Simulation summary

| crystal | space group | case | theory | result |
|---|---|---|---|---|
| GeO2 | - | (101) film, about 7 Å thick, with Se for the outermost O | PBEsol | calculated lowest direct band-gap energy E_dir 0.858 eV |
| trigonal Ga3PAsSb | P3m1, no. 156 | (11-20) face, film thickness 6.1 Å | r2SCAN | ionization potential 5.18 eV |